We ran DFT (PBEsol) on TiHf4AlC2 (P-6m2) and found that its E_f is -0.59 eV per atom.